| compound | symmetry | case | method | remark | result |
|---|---|---|---|---|---|
| fluorite CeO2 | - | nickel at the cerium position, Δμi = 0 for all elements, relative to the elemental phases | r²SCAN with HSE06 band edges | not checked against measurements | formation energy with Fermi level in mid gap 10.79 eV; most stable charge with Fermi level in mid gap -1 e |
| ferroelectric LiNbO3 | R3c | interstitial Pd, with the pure elements as reservoirs | rev-vdW-DF2 with HSE06 band edges | a lower state may be missing; an unsure finite-size correction; the guest may have taken a host atom's site; not checked against measurements | formation energy with Fermi level in mid gap 2.08 eV; most stable charge with Fermi level in mid gap 4 e |
| rhombohedral MoS2 | - | barium at the molybdenum position, Δμi = 0 for all elements, relative to the elemental phases | DFT-HSE06 | a hybrid suits this metal reservoir poorly; not checked against measurements | formation energy with Fermi level in mid gap 5.92 eV; most stable charge with Fermi level in mid gap -1 e; formation energy with Fermi level at valence band top (charge 0) 6.30 eV; formation energy with Fermi level at valence band top (charge -1) 6.57 eV; formation energy with Fermi level at valence band top (charge -2) 7.48 eV |
| ordered AlSb0.5As0.5 | No. 115 | tungsten at the aluminum position, ordered alloy, at the chemical-potential limit that minimizes the defect formation energy, μ_W = 0 eV and μ_Al = -0.48 eV referenced to the elements | r²SCAN+rVV10 with HSE06 band edges | not checked against measurements | formation energy with Fermi level in mid gap 3.33 eV |
| wurtzite CdSe | - | rhodium at the cadmium position, Δμi = 0 for all elements, relative to the elemental phases | rev-vdW-DF2 with HSE06 band edges | not checked against measurements | formation energy with Fermi level in mid gap 2.52 eV; most stable charge with Fermi level in mid gap 0.00 e |
| InAlP2 | P-4m2 | Sc on In's site, with the pure elements as reservoirs | DFT-HSE06 | a hybrid suits this metal reservoir poorly; not checked against measurements | formation energy with Fermi level in mid gap -1.35 eV; most stable charge with Fermi level in mid gap 0.00 e; formation energy with Fermi level at valence band top (charge 0) -1.35 eV |
| Mg3CdTe4 | P-43m | P on Te's site, an ordered alloy, with the pure elements as reservoirs | r²SCAN+rVV10 with HSE06 band edges | not checked against measurements | formation energy with Fermi level in mid gap 1.43 eV; most stable charge with Fermi level in mid gap -1 e |
| Zn2SnO4 | P4122 | interstitial Mo, with the pure elements as reservoirs | r²SCAN with HSE06 band edges | a lower state may be missing; the guest may have taken a host atom's site; an unsure finite-size correction; not checked against measurements | formation energy with Fermi level in mid gap -0.91 eV; most stable charge with Fermi level in mid gap 4 e |
| rhombohedral Bi2Se3 | - | cobalt at the bismuth position, Δμi = 0 for all elements, relative to the elemental phases | r²SCAN+rVV10 with HSE06 band edges | not checked against measurements | formation energy with Fermi level in mid gap 1.25 eV; most stable charge with Fermi level in mid gap -1 e |
| ordered Ge0.25Si0.75 | No. 115 | cerium at the silicon position, ordered alloy, Wyckoff 2g, site coordination 2 Si + 2 Ge, d_avg = 2.38 Å, all Δμ = 0 vs. the pure elements | r²SCAN with HSE06 band edges | not converged with the cell's size; not checked against measurements | formation energy with Fermi level in mid gap 2.16 eV; most stable charge with Fermi level in mid gap 1 e |
| rhombohedral Bi2Te3 | - | nitrogen at the tellurium position, 6c site, nearest neighbors 3 Bi + 2 Te, mean bond length 3.36 Å, elemental reservoirs with Δμ = 0 | DFT-HSE06 | not checked against measurements | formation energy with Fermi level in mid gap 2.93 eV; most stable charge with Fermi level in mid gap -1 e; formation energy with Fermi level at valence band top (charge -1) 3.36 eV |
| As2Se3 | No. 12 | silver interstitial, Δμi = 0 for all elements, relative to the elemental phases | r²SCAN+rVV10 with HSE06 band edges | a lower state may be missing; not checked against measurements | formation energy with Fermi level in mid gap 0.43 eV; most stable charge with Fermi level in mid gap 1 e |
| hexagonal La2O3 | No. 164 | platinum interstitial, Δμi = 0 for all elements, relative to the elemental phases | rev-vdW-DF2 with HSE06 band edges | a lower state may be missing; not checked against measurements | formation energy with Fermi level in mid gap 3.88 eV; most stable charge with Fermi level in mid gap 0.00 e |
| ordered Ga0.75Al0.25P | No. 215 | niobium at the aluminum position, ordered compound, μi set to the pure elements | r²SCAN with HSE06 band edges | not checked against measurements | formation energy with Fermi level in mid gap 2.00 eV; most stable charge with Fermi level in mid gap 0.00 e |
| ordered Ga0.125Al0.875N | No. 8 | scandium at the aluminum position, chemically ordered alloy, 2a site, 4 N neighbors, mean bond length 1.90 Å, elemental reservoirs | rev-vdW-DF2 with HSE06 band edges | not checked against measurements | formation energy with Fermi level in mid gap 0.20 eV; most stable charge with Fermi level in mid gap 0.00 e |
| GeAsSe | Pnna | interstitial Au, with the pure elements as reservoirs | rev-vdW-DF2 with HSE06 band edges | a lower state may be missing; not checked against measurements | formation energy with Fermi level in mid gap 0.82 eV; most stable charge with Fermi level in mid gap 1 e |
| ordered In0.25Al0.75As | No. 215 | lithium at the aluminum position, ordered compound, μi set to the pure elements | DFT-HSE06 | not checked against measurements | formation energy with Fermi level in mid gap 1.15 eV; most stable charge with Fermi level in mid gap -2 e; formation energy with Fermi level at valence band top (charge 0) 2.35 eV; formation energy with Fermi level at valence band top (charge -2) 3.30 eV |
| PbZrO3 | Pbam | Zn on Pb's site, on the 4g site with 4 O neighbours at a mean 2.50 Å, with the pure elements as reservoirs | r²SCAN with HSE06 band edges | not checked against measurements | formation energy with Fermi level in mid gap 0.50 eV; most stable charge with Fermi level in mid gap 0.00 e |
| ordered Mg0.125Zn0.875Se | No. 216 | aluminum at the zinc position, ordered alloy, Wyckoff 24g, coordinated by 4 Se at an average 2.46 Å, chemical potentials set to the elemental phases (all Δμ = 0) | rev-vdW-DF2 with HSE06 band edges | not checked against measurements | formation energy with Fermi level in mid gap -0.43 eV; most stable charge with Fermi level in mid gap 1 e |
| Zn4SeS3 | P-43m | interstitial Si, an ordered alloy, with the pure elements as reservoirs | DFT-HSE06 | a lower state may be missing; not checked against measurements | formation energy with Fermi level in mid gap 4.33 eV; most stable charge with Fermi level in mid gap 2 e; formation energy with Fermi level at valence band top (charge +2) 1.29 eV; formation energy with Fermi level at valence band top (charge 0) 4.49 eV; formation energy with Fermi level at valence band top (charge -1) 7.29 eV |
| ordered Ga0.875Al0.125As | No. 216 | silver at the gallium position, ordered alloy, Wyckoff 24g, coordinated by 4 As at an average 2.46 Å, chemical potentials set to the elemental phases (all Δμ = 0) | rev-vdW-DF2 with HSE06 band edges | not checked against measurements | formation energy with Fermi level in mid gap 2.18 eV; most stable charge with Fermi level in mid gap -2 e |
| zinc-blende GaP | F-43m | Bi on Ga's site, in the growth that favours it most, with chemical potentials relative to the elements of 0 eV for Bi and -1.05 eV for Ga | r²SCAN with HSE06 band edges | not checked against measurements | formation energy with Fermi level in mid gap 2.15 eV |
| 2H-MoTe2 | - | platinum at the molybdenum position, Δμi = 0 for all elements, relative to the elemental phases | r²SCAN+rVV10 with HSE06 band edges | not checked against measurements | formation energy with Fermi level in mid gap 2.00 eV; most stable charge with Fermi level in mid gap 0.00 e |
| cubic BAs | F-43m | Ir on B's site, with the pure elements as reservoirs | r²SCAN with HSE06 band edges | not checked against measurements | formation energy with Fermi level in mid gap 3.03 eV; most stable charge with Fermi level in mid gap 0.00 e |